First-principles data

| Formula | System | Theory | Remark | Highest occupied electronic level measured from that of the polar Pca2_1 structure, with energies lined up at the anions [eV] | CBM position referenced to the CBM of the polar Pca21 phase, using anion alignment [eV] |
|---|---|---|---|---|---|
| (Mg, Ta) co-doped monoclinic ZrO2 (P21/c) with 6.25% Mg and 12.5% Ta on the cation sites | stress-free, one quasi-random Zr26Ta4Mg2O64 cell | HSE06 on r2SCAN+rVV10 geometries | not checked against measurements | -0.15 | -0.15 |
| (Sc, W) co-doped monoclinic Hf0.5Zr0.5O2 (P21/c) with 12.5% Sc and 6.25% W on the cation sites | stress-free, one quasi-random Hf13Zr13Sc4W2O64 cell | HSE06 on r2SCAN+rVV10 geometries | not checked against measurements | 0.02 | 0.07 |